{"compound": "tetragonal SnCdS2", "space_group": "P4/mmm, tetragonal", "method": "rVV10", "average DOS within approximately ±0.2 eV of the Fermi level [states/eV per atom]": 0.180, "VRH shear modulus G [GPa]": 28.99, "polycrystalline Young's modulus (Hill) [GPa]": 75.10, "single-crystal elastic constant C11 [GPa]": 98.09, "single-crystal elastic constant C12 [GPa]": 54.65, "single-crystal elastic constant C13 [GPa]": 30.86}
{"compound": "trigonal AuNiPdSn", "space_group": "P3m1, trigonal", "method": "PBEsol", "remark": "doubtful", "average DOS within approximately ±0.2 eV of the Fermi level [states/eV per atom]": 0.587}
{"compound": "trigonal MoReSSe3", "space_group": "P3m1, trigonal", "method": "r2SCAN+rVV10", "average DOS within approximately ±0.2 eV of the Fermi level [states/eV per atom]": 0.418, "spin polarisation of the electronic states near the Fermi level [%]": 55.89, "largest single-site spin moment (m_max) [Bohr magnetons]": 0.781}
{"compound": "orthorhombic nickel diantimonide", "space_group": "Pnnm, orthorhombic", "system": "-2.4% equibiaxial strain in (001)", "method": "PBE", "average DOS within approximately ±0.2 eV of the Fermi level [states/eV per atom]": 0.403, "average in-plane stress (tensile positive) [GPa]": -4.449}
{"compound": "NiSe", "space_group": "P4/nmm", "method": "rev-vdW-DF2", "average DOS within approximately ±0.2 eV of the Fermi level [states/eV per atom]": 1.135, "mean magnitude of the group velocity on the Fermi surface [10⁵ m/s]": 3.020, "structural energy difference relative to the R3m form [meV atom⁻¹]": 85.81}
{"compound": "Zr3Nb3C4", "space_group": "P3m1", "system": "at 5 GPa", "method": "TPSS", "average DOS within approximately ±0.2 eV of the Fermi level [states/eV per atom]": 0.499}
{"compound": "rock-salt lanthanum phosphide", "space_group": "Fm-3m, cubic", "method": "PBE+D3(BJ)", "remark": "doubtful", "average DOS within approximately ±0.2 eV of the Fermi level [states/eV per atom]": 0.112}
{"compound": "WNbTe4", "system": "sheet", "method": "WC", "average DOS within approximately ±0.2 eV of the Fermi level [states/eV per atom]": 0.674}
{"compound": "HfZrTiN3", "space_group": "P3m1", "system": "-0.5% biaxial strain in the (0001) plane", "method": "PBEsol", "average DOS within approximately ±0.2 eV of the Fermi level [states/eV per atom]": 0.337, "energy difference ΔE with respect to the unstrained lattice [meV atom⁻¹]": 0.830, "average in-plane stress (tensile positive) [GPa]": -2.360}
{"compound": "hexagonal Au2In", "space_group": "P6_3/mmc, hexagonal", "method": "PW91", "average DOS within approximately ±0.2 eV of the Fermi level [states/eV per atom]": 0.242}
{"compound": "rhombohedral Si3C", "space_group": "R3m, rhombohedral", "system": "P = 20 GPa", "method": "PBE", "average DOS within approximately ±0.2 eV of the Fermi level [states/eV per atom]": 0.331, "mean magnitude of the group velocity on the Fermi surface [10⁵ m/s]": 9.368}
{"compound": "orthorhombic In4O4TeSe", "space_group": "Cmmm, orthorhombic", "method": "r2SCAN", "average DOS within approximately ±0.2 eV of the Fermi level [states/eV per atom]": 0.199}
{"compound": "tetragonal CrTiN2", "space_group": "P4/mmm, tetragonal", "system": "+3.6% uniaxial deformation along [001]", "method": "r2SCAN", "average DOS within approximately ±0.2 eV of the Fermi level [states/eV per atom]": 0.326, "mean magnitude of the group velocity on the Fermi surface [10⁵ m/s]": 5.761, "spin polarisation of the electronic states near the Fermi level [%]": -13.14, "largest single-site spin moment (m_max) [Bohr magnetons]": 2.768, "energy difference ΔE with respect to the unstrained lattice [meV atom⁻¹]": 18.18, "uniaxial stress (tension positive) [GPa]": 16.12}
{"compound": "cubic Li3Cd", "space_group": "Fm-3m, cubic", "method": "PBE", "average DOS within approximately ±0.2 eV of the Fermi level [states/eV per atom]": 0.464, "mean magnitude of the group velocity on the Fermi surface [10⁵ m/s]": 7.659}
{"compound": "β-NbRu", "method": "WC", "average DOS within approximately ±0.2 eV of the Fermi level [states/eV per atom]": 1.528, "mean magnitude of the group velocity on the Fermi surface [10⁵ m/s]": 3.308}
{"compound": "rhombohedral MgPt", "space_group": "R-3m, rhombohedral", "method": "PBE", "average DOS within approximately ±0.2 eV of the Fermi level [states/eV per atom]": 0.481, "mean magnitude of the group velocity on the Fermi surface [10⁵ m/s]": 7.663, "structural energy difference relative to the P213 form [meV atom⁻¹]": 124.6}